{"compound": "AlGa3P4", "space_group": "P-43m", "method": "GFN1-xTB (tight binding)", "alloy formation enthalpy from the F-43m parent compounds GaP and AlP [meV atom⁻¹]": -34.40}